DFT results

Q: What does r²SCAN give for CuZn₂Mg₃Sr₆ [Cmmm]?
A: The formation energy is -0.1 eV per atom.

Task: estimate the PET-OMat-S (machine-learned potential) result for GeSSe [Cc].
Answer: atomic volume 28 Å³/atom